Computed values

Within r2SCAN, largely disordered Nb3Ba on amorphous ZrO2 (remark: a learned potential made the glass) is found to have a work function Φ of the detached electrode of 2.570 eV and a work of separation with slabs frozen at the interface geometry of 3.509 J m-2.
the largely disordered TiZr/amorphous ZrO2 interface was studied in r2SCAN (remark: a learned potential made the glass), where its work function Φ of the detached electrode equals 3.608 eV and its work of separation with slabs frozen at the interface geometry equals 4.855 J m-2.
Within r2SCAN, the OsPt/amorphous HfO2 interface (remark: a learned potential made the glass) is found to have a work function Φ of the detached electrode of 5.110 eV and a work of separation with slabs frozen at the interface geometry of 1.807 J m-2.
the Sb3Ca/amorphous ZrO2 interface was studied in r2SCAN (remark: a learned potential made the glass), where its work function Φ of the detached electrode equals 2.931 eV and its work of separation with slabs frozen at the interface geometry equals 1.347 J m-2.
the largely disordered Ag3Y/amorphous HfO2 interface, interfacial oxygen 7 nm⁻² was studied in r2SCAN (remark: a learned potential made the glass), where its work function Φ of the detached electrode equals 3.617 eV.
the crystalline W3Al/amorphous HfO2 interface was studied in r2SCAN (remark: a learned potential made the glass), where its work function Φ of the detached electrode equals 4.192 eV and its work of separation with slabs frozen at the interface geometry equals 3.153 J m-2.
Within r2SCAN, the NiW/amorphous HfO2 interface (remark: a learned potential made the glass) is found to have a work function Φ of the detached electrode of 4.380 eV and a work of separation with slabs frozen at the interface geometry of 2.493 J m-2.
the crystalline Hf/amorphous HfO2 interface, interfacial oxygen 7 nm⁻² was studied in r2SCAN (remark: a learned potential made the glass), where its work function Φ of the detached electrode equals 4.019 eV and its work of separation with slabs frozen at the interface geometry equals 2.855 J m-2.